GLLB-SC gives Sr3GeSe [P3m1] (remark: doubtful) an orientationally averaged effective hole mass (harmonic average) of 0.659 mₑ.

PBEsol gives BaPbHf2O6 [P4/mmm] (+0.75% biaxial strain parallel to (110)) (remark: doubtful) an orientationally averaged effective hole mass (harmonic average) of 1.504 mₑ.

PBE+D3(BJ) gives CaSn2ZnO4 [I4mm] an orientationally averaged effective hole mass (harmonic average) of 1.382 mₑ.

PBE predicts that α-Li3AlH6 (under uniaxial strain of +3% in the [0001] direction) has an orientationally averaged effective hole mass (harmonic average) of 1.015 mₑ.

vdW-DF-cx predicts that ordered ZnSn0.5Ge0.5O3 [R3] (-1.6% biaxial strain parallel to (0001)) (remark: doubtful) has an orientationally averaged effective hole mass (harmonic average) of 2.201 mₑ.

PBEsol gives HfSnSi2O8 [I-4m2] an orientationally averaged effective hole mass (harmonic average) of 2.232 mₑ.

PBEsol gives AlTaO4 [P-4m2] (remark: doubtful) an orientationally averaged effective hole mass (harmonic average) of 1.029 mₑ.

PBE predicts that RbTlBi2O4 [C2] (under uniaxial strain of -1% in the [100] direction) (remark: doubtful) has an orientationally averaged effective hole mass (harmonic average) of 2.050 mₑ.

mBJ predicts that ordered CdTe0.75Se0.25 [P-43m] has an orientationally averaged effective hole mass (harmonic average) of 0.317 mₑ.

GFN1-xTB (tight binding) gives SnSi6C7 [R3m] (+1% biaxial strain parallel to (11-20)) an orientationally averaged effective hole mass (harmonic average) of 1.337 mₑ.

PBEsol gives InGaO3 [R32] (+1% biaxial strain parallel to (0001)) (remark: doubtful) an orientationally averaged effective hole mass (harmonic average) of 2.034 mₑ.

LDA predicts that Zn6S2SeTe3 [Cm] has an orientationally averaged effective hole mass (harmonic average) of 0.264 mₑ.

PBEsol gives LiBiTi2O6 [R3] (-2% biaxial strain parallel to (0001)) (remark: doubtful) an orientationally averaged effective hole mass (harmonic average) of 1.917 mₑ.

PBE predicts that Li2NbBiO6 [R3] (-0.5% biaxial strain in the (0001) plane) has an orientationally averaged effective hole mass (harmonic average) of 2.110 mₑ.

PBEsol gives 3R-ScCuO2 (+1.5% [11-20]/[1-100] shear strain) (remark: doubtful) an orientationally averaged effective hole mass (harmonic average) of 0.890 mₑ.

PBE gives ZrGeSi2O8 [P3] (remark: doubtful) an orientationally averaged effective hole mass (harmonic average) of 2.582 mₑ.

PBEsol gives HfSiC2 [R3m] (-3% biaxial strain in the (0001) plane) an orientationally averaged effective hole mass (harmonic average) of 1.687 mₑ and a ⟨σ∥⟩ (tension positive) of -11.86 GPa.

r2SCAN predicts that 15R-SiC [R3m] (-1% biaxial strain parallel to (0001)) has an orientationally averaged effective hole mass (harmonic average) of 0.694 mₑ, a strain energy of 4.128 meV atom⁻¹ and a ⟨σ∥⟩ (tension positive) of -6.525 GPa. Experiment gives unstrained SiC (alpha, wurtzite, P63mc) a hole mass of 1 m_e (300 K).

PBE+D3(BJ) gives ordered In0.5Ga0.5S0.25Se0.75 [P3m1] (+2.4% biaxial (0001) strain at constant perpendicular cell length) an orientationally averaged effective hole mass (harmonic average) of 0.331 mₑ, a strain energy of 8.261 meV atom⁻¹ and a ⟨σ∥⟩ (tension positive) of 2.105 GPa.

LDA predicts that Sb3AsSe3 [R3m] (under uniaxial strain of +1.2% in the [1-100] direction) (remark: doubtful) has an orientationally averaged effective hole mass (harmonic average) of 0.717 mₑ.

LDA predicts that Cu2AlGaS4 [I-4] (-3% biaxial strain in the (001) plane, other dimensions held) has an orientationally averaged effective hole mass (harmonic average) of 0.477 mₑ.

PBEsol predicts that KCu3O2 [R-3m] has an orientationally averaged effective hole mass (harmonic average) of 3.286 mₑ, a VRH shear modulus G of 6.60 GPa, a Hill-averaged Young's modulus of 19.10 GPa, a single-crystal elastic constant C11 of 97.22 GPa and a single-crystal elastic constant C12 of 88.73 GPa.

rSCAN gives Li7TaAs4 [C2/c] (remark: doubtful) an orientationally averaged effective hole mass (harmonic average) of 0.993 mₑ.

PW91 gives ordered Si0.5Ge0.5 [Pm] an orientationally averaged effective hole mass (harmonic average) of 0.139 mₑ.